Simulation summary

[r2SCAN+rVV10] 1T-SnSeS: average frequency weighted by the Sn partial VDOS = 134 cm^-1, average frequency weighted by the Se partial VDOS = 150 cm^-1, average frequency weighted by the S partial VDOS = 234 cm^-1
[DFT (r2SCAN)] Ba2NbWN5 (Cmc21): average frequency weighted by the Ba partial VDOS = 104 cm^-1, average frequency weighted by the Nb partial VDOS = 221 cm^-1, average frequency weighted by the W partial VDOS = 191 cm^-1, average frequency weighted by the N partial VDOS = 485 cm^-1